Computed values

compound; space group; method; result
hafnium oxysulfide; No. 198; r²SCAN; ΔEf -2.81 eV per atom
half-Heusler ZrIrAs; -; r²SCAN+rVV10; mean atomic volume 19.0 Å³/atom